Computed values

We ran ωB97X-D3(BJ) on gaseous SnH2(PMe3)⁻ (doublet, in loosely held pieces, anion of: dihydrido(trimethylphosphine)tin) and found that its net Hirshfeld charge on the Sn atom is -0.50 e and its Hirshfeld spin on Sn is 0.91.
When gaseous Sn(tBu)(NMe2)2 (name: (tert-butyl)bis(dimethylamido)tin) is calculated with ωB97X-D3(BJ), the net Hirshfeld charge on the Sn atom is 0.39 e, the Hirshfeld charge of the tBu ligand is -0.05 e, the minimum Hirshfeld fragment charge q(NMe₂) of one dimethylamido ligand is -0.18 e, the most positive Hirshfeld fragment charge of a dimethylamido (NMe2) ligand is -0.16 e, the Hirshfeld spin on Sn is 0.51 and the Hirshfeld spin population on the tert-butyl ligand is 0.21.
We ran ωB97X-D3(BJ) on gaseous SnBr⁻ (triplet, anion of: tin monobromide) and found that its net Hirshfeld charge on the Sn atom is -0.54 e, its net Hirshfeld charge on the Br atom is -0.47 e, its Hirshfeld spin on Sn is 1.88 and its Hirshfeld spin on Br is 0.12.
When gaseous SnH3(SiH3) (name: trihydrido(silyl)tin) is calculated with ωB97X-D3(BJ), the net Hirshfeld charge on the Sn atom is 0.27 e, the Hirshfeld partial charge of each terminal H ligand at the Sn center is -0.09 e and the Hirshfeld group charge q(silyl) is -0.02 e.